DFT results

Q: What does DD-r2SCANH with spin-orbit coupling give for Ag₂CdGeSe₂S₂ (C2)?
A: The calculated band-gap energy is 1.43 eV.

Task: estimate the HSE06 result for BeCdSi₂As₄ (I4̄).
Answer: calculated band-gap energy 1.80 eV

Task: estimate the r2SCAN result for Ba₂Mg₆Si₃ (P6̄2m).
Answer: calculated band-gap energy 0.00 eV

Q: What does DD-r2SCANH with spin-orbit coupling give for Rb₂Ag₂ZrS₄ (C222)?
A: The calculated band-gap energy is 3.78 eV.